Compound & Symmetry & Case & Functional & Remark & Result \\
\hline
MoS$_{4}$Se$_{4}$W$_{3}$ & Pm & -1.5% strain applied along the [010] axis & DFT-PBE & - & calculated E$_{gap}$ 0.8 eV \\
LaLuY2O6 & Pm & -2% uniaxial strain along [010] & WC & doubtful & directional harmonic mean hole mass ⟨1/m$_{h}$*⟩⁻¹ 1.062 m_0 \\
AsBi$_{3}$SSe$_{2}$ & Cm & external pressure of 8 GPa & DFT-PBEsol & - & a-axis length 6.964 Å; b 8.582 Å; lattice parameter c 5.655 Å; ρ 9.588 g/cm³; average nearest-neighbor distance ⟨d$_{NN}$⟩ 2.716 Å; Bi-site bond distance averaged over the first neighbor shell 3.287 Å \\
Al$_{2}$NP & P$\bar{3}$m1 & - & PET-OMat-S (machine-learned potential) & without LO-TO splitting & highest-frequency Γ mode without LO–TO splitting 451 cm⁻¹ \\